Task: estimate the r2SCAN meta-GGA result for Sr3CaMg8 (P3m1, no. 156).
Answer: theoretical electronic band gap 0.00 eV